{"compound": "PdNiSi2", "space_group": "Pmc21", "system": "(010) surface, 5.9 Å film", "method": "r²SCAN", "density of states within about 0.2 eV of the Fermi level [states/eV per atom]": 0.550}
{"compound": "Sn2Ge2HfSi3O16", "space_group": "Pmm2", "method": "GGA-PBEsol", "calculated band gap [eV]": 2.10}
{"compound": "ordered Mg0.5Zn0.5I2", "space_group": "P2/m", "system": "2D form, 1 monolayer", "method": "HSE06@PBE", "calculated band gap [eV]": 2.97}
{"compound": "PtCuAl2", "space_group": "P4mm", "method": "r²SCAN", "lattice constant a [Å]": 2.808, "lattice constant c [Å]": 7.239}
{"compound": "Ni2Au3Al3(110) surface", "space_group": "P4mm", "system": "9.2 Å thick layer", "method": "GGA-PBEsol", "mean distance to the nearest neighbour [Å]": 2.529, "distance between the film's outermost nuclei [Å]": 7.304, "shortest distance between two atoms [Å]": 2.381}
{"compound": "In2GaP2As", "space_group": "P3m1", "system": "neutral phosphorus vacancy (V_P) (next to 3 Ga and 1 In), 24-atom supercell", "method": "r²SCAN", "mean outward shift of the defect site's first shell of neighbours [Å]": -0.086, "largest shift of a host atom [Å]": 0.791}
{"compound": "ordered NiSi0.5Ge0.5(010) surface", "space_group": "Pmc2_1", "system": "11.5 Å thick layer", "method": "r²SCAN", "remark": "doubtful: it includes the strain energy of another functional's geometry", "surface energy [J/m2]": 2.17}
{"compound": "BiSb3S3Te3", "space_group": "Cm", "method": "PBE+D3(BJ)", "lattice constant a [Å]": 19.22, "lattice constant b [Å]": 4.110, "lattice constant c [Å]": 7.084, "density [g/cm³]": 6.305, "mean distance to the nearest neighbour [Å]": 2.853, "β of the conventional cell [°]": 97.47}